Crystal, Space group, Case, Method, Remark, ²⁹Si a_iso [MHz], Axial spin-dipolar term b of the ²⁹Si A-tensor (A∥ = a_iso + 2b) [MHz]
diamond cubic Si, Fd-3m, "S on a lattice site paired with a H interstitial defect, charge 0, spin 1/2, about C3v symmetry, nucleus: Si with 1 H at 1.52 Å and 3 Si at 2.33 Å, 4.53 Å from the atom with the most spin", DD-PBE0 on HSE06 geometries, the cell is far too small for this state; the isotropic part lacks core polarization, -31.5, -0.22
4H-SiC, P63mc, "Al-on-Si substitution paired with a F interstitial defect, 4H polytype, charge -1, spin 1/2, on the hexagonal site of Si, about C1 symmetry, nucleus: Si with 1 F at 1.83 Å and 4 C at 1.90 to 1.93 Å, 1.9 Å from the atom with the most spin", hybrid DFT (HSE06), this charge is never the stable one; the isotropic part lacks core polarization, 21.1, 0.81